[DD-r2SCAN] InGaZnO4 (indium gallium zinc oxide) (P2/m, #10), pair made of O-site N and Zn-site Li, ordered-cation model, O site with local environment Ga×2, Zn×2, mean 2.03 Å, N↑ − N↓ equivalent to 1 μB at q = +1 and 0 μB at q = 0 (remark: one charge is never the lowest (negative U)): mass-weighted displacement ΔQ between the charge states (+1/0) = 3.33 amu^½ Å, largest displacement of an atom between the charge states (+1/0) = 0.23 Å
[HSE06] zinc-blende aluminium arsenide, As-site O, overall spin moment 1 μB when the defect charge is 0, 0 μB when it is -1: mass-weighted displacement ΔQ between the charge states (0/-1) = 6.87 amu^½ Å, largest displacement of an atom between the charge states (0/-1) = 0.71 Å